Calculated properties

NiZnGaBi (space group P3m1), (11-20) surface, slab thickness = 6.1 Å by SevenNet-l3i5 (machine-learned potential) => surface energy γ 0.53 J m⁻²
SiGeO4 (space group P2_1), (100) surface, slab thickness = 4.4 Å by DFT-LDA (remark: doubtful: it includes the strain energy of another functional's geometry) => surface energy γ 0.56 J m⁻²
PtNiGeSi (space group P2_1/m), (010) surface, slab thickness = 7.1 Å by r²SCAN => surface energy γ 1.57 J m⁻²
vacancy-ordered double perovskite Cs2PbCl6, (111) surface, slab thickness = 6.3 Å by RPBE+D3(BJ) (remark: doubtful: it includes the strain energy of another functional's geometry) => surface energy γ 0.20 J m⁻²
KVSe2 (space group C2/c), (001) surface, 5.2 Å film by optB88-vdW => surface energy γ 0.79 J m⁻²
TiGeSi (space group F222), (110) surface, slab thickness = 4.2 Å by GGA-PBEsol => surface energy γ 1.94 J m⁻²
KLaTi2O6 (space group I-42m), (100) surface, slab thickness = 8.2 Å by DFT-LDA => surface energy γ 1.28 J m⁻²
hcp Fe (space group P6_3/mmc), (0001) surface, slab thickness = 5.8 Å by LDA (VWN) (remark: doubtful: it includes the strain energy of another functional's geometry) => surface energy γ 3.49 J m⁻²; vs observed: Fe (phase not stated): mean surface energy = 2.08 J/m² (at the melting point)
Heusler LiIrGa2, (110) surface, slab thickness = 4.3 Å by DFT-LDA (remark: doubtful: it includes the strain energy of another functional's geometry) => surface energy γ 1.29 J m⁻²
MgNi2Ga (space group Fm-3m), (110) surface, slab thickness = 6.2 Å by MACE-MPA-0 (machine-learned potential) => surface energy γ 1.20 J m⁻²
LaLuO3 (space group P3m1), (11-20) surface, slab thickness = 3.8 Å by GGA-PBEsol (remark: doubtful: it includes the strain energy of another functional's geometry) => surface energy γ 1.00 J m⁻²
TaVO5 (space group P2_1/m), (010) surface, slab thickness = 7.4 Å by vdW-DF-cx (remark: doubtful: it includes the strain energy of another functional's geometry) => surface energy γ 0.75 J m⁻²
Ni2GeSi (space group Pmn21), (100) surface, 5.0 Å film by DFT-LDA (remark: doubtful: it includes the strain energy of another functional's geometry) => surface energy γ 2.01 J m⁻²
Ni2Cu3 (space group C2/m), (001) surface, 8.0 Å film by MACE-MPA-0 (machine-learned potential) => surface energy γ 2.19 J m⁻²
TiVC2 (space group P4/mmm), (110) surface, slab thickness = 8.4 Å by GGA-PBEsol => surface energy γ 1.56 J m⁻²
Fe3Ni2 (space group R-3m), (10-11) surface, 9.9 Å film by PET-OMat-S (machine-learned potential) => surface energy γ 2.41 J m⁻²
CoPd (space group R-3m), (11-20) surface, slab thickness = 5.3 Å by MEAM (force field) => surface energy γ 2.03 J m⁻²
YNbO4 (space group P2_1), (100) surface, slab thickness = 15.3 Å by GGA-PBEsol => surface energy γ 1.05 J m⁻²
Hf2TiN3 (space group I4/mmm), (001) surface, slab thickness = 6.7 Å by PET-OMAD-S (machine-learned potential) => surface energy γ 1.18 J m⁻²
TiPd2Ag (space group Pmmn), (100) surface, 9.2 Å film by MACE-MPA-0 (machine-learned potential) => surface energy γ 1.31 J m⁻²
Ni2GaSb (space group Pmn21), (100) surface, 7.3 Å film by PET-OMat-S (machine-learned potential) => surface energy γ 1.00 J m⁻²
brookite TiO2, (010) surface, slab thickness = 13.8 Å by DFT-LDA (remark: doubtful: it includes the strain energy of another functional's geometry) => surface energy γ 1.26 J m⁻²; vs observed: TiO2 (brookite, Pbca): mean surface energy = 1 J/m² (calorimetry)
Cs2SnI6 (space group Fm-3m), (111) surface, 20.0 Å film by r2SCAN+D3(BJ)-ATM (remark: doubtful: it includes the strain energy of another functional's geometry) => surface energy γ 0.12 J m⁻²
MnP-type NiGe, (100) surface, slab thickness = 10.8 Å by GGA-PBEsol (remark: doubtful: it includes the strain energy of another functional's geometry) => surface energy γ 2.05 J m⁻²